First-principles data

Q: What does EAM (force field) give for orthorhombic WTa<sub>3</sub> intermetallic [Cmmm] (remark: without LO-TO splitting)?
A: The highest Γ-point phonon frequency is 187 cm^-1.

Q: What does DFT-PBEsol give for cubic AsILi<sub>6</sub>O<sub>5</sub> [F-43m]?
A: The electron band mass is 0.52 m₀.

Task: estimate the HISS result for TaSb4 [C2/c].
Answer: theoretical energy gap 0.00 eV

Q: What does PET-MAD-S 1.6 (machine-learned potential) give for AgCd2Ga [R3m]?
A: The average volume per atom is 19.3 Å³ per atom.

Q: What does DFT-r2SCAN give for Al5B2P2Sb5 [R3m]?
A: The average volume per atom is 23.9 Å³ per atom.

Q: What does DFT-r2SCAN give for NbRuFe4 [F-43m]?
A: The near-Fermi-level density of states (DOS, window half-width ≈ 0.2 eV) is 0.815 states/eV per atom, the electron spin polarization in an energy window around E<sub>F</sub> is -41.23 % and the largest on-site spin moment is 2.747 μ_B.

Q: What does DFT-HSE06 give for SrHfF6 [R-3m] (remark: doubtful)?
A: The m<sub>h</sub>* (harmonic average over directions) is 2.812 m₀.

Task: estimate the DFT-HSE06 result for cubic Cu<sub>7</sub>P (copper phosphide) [Fm-3m].
Answer: theoretical energy gap 0.00 eV

Task: estimate the r²SCAN+D3(BJ)-ATM result for rhombohedral RaSeSrTe [R3m].
Answer: theoretical energy gap 2.22 eV

Task: estimate the MACE-MPA-0 (machine-learned potential) result for orthorhombic Zr<sub>3</sub>InB<sub>4</sub> (zirconium indium boride) [Pmmm] (remark: without LO-TO splitting).
Answer: highest Γ-point phonon frequency 728 cm^-1

Task: estimate the AM05 result for tetragonal P<sub>2</sub>Si<sub>2</sub>TaTi [P4mm].
Answer: average volume per atom 14.5 Å³ per atom

Q: What does DFT-r2SCAN give for tetragonal As<sub>2</sub>Ge<sub>2</sub>NbTi [P4mm]?
A: The formation energy is -0.56 eV/atom.

Q: What does OFR2 give for NbRhAu [I4mm]?
A: The formation energy is -0.33 eV/atom.

Q: What does DFT-r2SCAN give for orthorhombic BiCa<sub>2</sub>CdSb [Cmc2<sub>1</sub>]?
A: The electron band mass is 0.30 m₀.

Q: What does PET-OMat-S (machine-learned potential) give for LaAuAl [Imm2]?
A: The formation energy is -0.78 eV/atom.

Q: What does DFT-r2SCAN give for CrHfAs2 [P-3m1] (-1% biaxial strain in the (0001) plane)?
A: The net magnetic moment μ is 0.00 μB per atom.

Q: What does DFT-r2SCAN give for hexagonal HfTa<sub>2</sub> intermetallic [P-6m2] (using the HfZr<sub>2</sub> cell parameters)?
A: The near-Fermi-level density of states (DOS, window half-width ≈ 0.2 eV) is 1.151 states/eV per atom, the average Fermi velocity is 3.477 10⁵ m/s, the intraband plasma frequency ω<sub>p</sub> (isotropic average) is 4.369 eV, the in-plane Drude plasma frequency is 4.863 eV, the c-axis Drude plasma frequency is 3.155 eV and the product of resistivity and electron mean free path, averaged over directions is 10.66 10⁻¹⁶ Ω m².

Task: estimate the DFT-r2SCAN result for cubic LiScRhP (lithium scandium rhodium phosphide) [F-43m].
Answer: electron band mass 0.39 m₀

Task: estimate the OFR2 result for cubic SrCa<sub>3</sub>O<sub>4</sub> (strontium calcium oxide) [Pm-3m].
Answer: formation energy -2.95 eV/atom

Q: What does DFT-PBEsol give for cubic SrCaAuAs (strontium calcium gold arsenide) [F-43m] (remark: doubtful: the gap is so narrow that the bands may be inverted)?
A: The electron band mass is 0.12 m₀.

Task: estimate the DFT-r2SCAN result for monoclinic ZrTi<sub>2</sub>O<sub>6</sub> (zirconium titanium oxide) [Cm] (pressurized to 7.5 GPa).
Answer: static dielectric constant 30.5

Task: estimate the PET-OMAD-S (machine-learned potential) result for tetragonal TiMo<sub>2</sub>N (titanium molybdenum nitride) [P4/nmm].
Answer: softest optical mode frequency at q = 0 (negative if unstable) 105.0 cm^-1

Task: estimate the DFT-r2SCAN result for trigonal MgMoO<sub>6</sub>Te [P312].
Answer: m<sub>h</sub>* (harmonic average over directions) 1.312 m₀

Q: What does DFT-PBEsol give for Cd2SnSiAs4 [I-42m] (+3.6% uniaxial strain along [100])?
A: The near-Fermi-level density of states (DOS, window half-width ≈ 0.2 eV) is 0.107 states/eV per atom, the E(ε) − E(0) is 4.613 meV atom⁻¹ and the uniaxial stress (tension positive) is 1.661 GPa.